First-principles data

PBE gives the (110) facet of chalcopyrite CuGaSe2 [I-42d, No. 122] (9.8 Å film) (remark: doubtful: it includes the strain energy of another functional's geometry) a surface energy γ of 0.31 J/m^2. vdW-DF-C09 predicts that the (11-20) facet of hexagonal CaMgSi [P-6m2, No. 187] (4.6 Å film) (remark: doubtful: it includes the strain energy of another functional's geometry) has a surface energy γ of 1.02 J/m^2.